DFT results

According to DFT-LDA, Ge-substituted Pca2₁ Hf0.5Zr0.5O2, 6.25% of cation sites ((001) film with ε_xx = ε_yy = -3% in the film plane, one Hf15Zr15Ge2O64 SQS supercell, all polar units switched together via the tetragonal phase) (remark: the same calculation in r2SCAN+rVV10 missed its lab check; real films switch at far lower fields) has an ideal coercive field from the steepest point of the switching energy profile, forward of 13.5 MV/cm and an E_c,int from the path's maximum slope, backward direction of 13.8 MV/cm.

According to rev-vdW-DF2, the band of the Si-O stretch of O bonded to Hf and Si (mixed with the Hf-O stretch of O bonded to Hf and Si; one mode per cell) at the reacting site after the step O-H* + HfCl4 → O-HfCl3* + HCl on Si(100)-(2×1), with one OH and one H on each dimer, and every OH on the same side of the row (1.2 nm² cell) (remark: the product may have lower forms) has a band position (harmonic approximation) of 926 cm⁻¹.

According to r2SCAN+rVV10, Ti on W's site beside a vacancy of S in free-standing monolayer 2H-WS2 (remark: depends on the cell's size; such values missed their lab check) has a transition level ε(0/+) measured from the VBM of -0.19 eV, a transition level ε(0/+) measured down from the CBM of 2.16 eV and a position of the +1/0 defect transition level relative to E_vac of -6.14 eV.

At the transition-state theory on ωB97M-V//r2SCAN+rVV10 level, the reaction Al-O-H* + HfCl4 → Al-O-HfCl3* + HCl (next cycle's ligand exchange; following O-H* + AlMe3 → O-AlMe2* + CH4 and then O-AlMe2* + H2O → O-AlMe(OH)* + CH4 and then O-AlMe(OH)* + H2O → O-Al(OH)2* + CH4; the grafted Al is bonded to one O and one OH of the surface) on low-cristobalite SiO2(101) with 4.9 single silanol groups per square nanometre (surface cell area 1.63 nm²) (remark: r2SCAN+rVV10 missed its lab check on barriers; the products lie above the transition state) shows a log10 of the surface reaction rate constant in s⁻¹, starting from the adsorbed state, at 100 °C of 0.2, a log10 of the surface reaction rate constant in s⁻¹, starting from the adsorbed state, at 200 °C of 3.0, a log10 of the surface reaction rate constant in s⁻¹, starting from the adsorbed state, at 300 °C of 4.9 and a log10 of the surface reaction rate constant in s⁻¹, starting from the adsorbed state, at 400 °C of 6.1.

At the PBEsol + Landauer transport level, the Σ17 (223)/[1-10] symmetrical tilt grain boundary in fcc gold (remark: the same calculation in r2SCAN missed its lab check) shows a resistance-area product of 0.219 fΩ m², an electron reflection coefficient R (mean) of 15.7 % and an area-normalised Landauer conductance, G/A of 0.7168 ×10¹⁵ S/m².

According to B3LYP-D4/C-PCM, the intermediate in the aqueous cleavage of the Si-O bond of Si(OSiH3)2(NH2)-OSiH3 (a cluster model of silicon oxynitride) by water (3 further explicit waters, in pure water, associative path; at this point: adduct) has a Si–O(leaving group) distance of 1.687 Å.

According to LAK on r2SCAN geometries, a Ga atom (bonded to 5 O at 1.87 to 2.04 Å) in amorphous oxide with a metal composition of In:Ga:Zn = 2:1:2 (non-defective cell, melt-quench realization 2) (remark: such values missed their lab check; a learned potential made the glass) has a C_Q(⁷¹Ga) of 13.2 MHz.

According to r2SCAN-D4//ωB97X-D3(BJ), gaseous Nb(SH) (name: (sulfanyl)niobium) (remark: not checked against measurements; a ground state's spin is unsure) has an adiabatic EA of 0.69 eV and a negative-ion vertical detachment energy of 0.71 eV.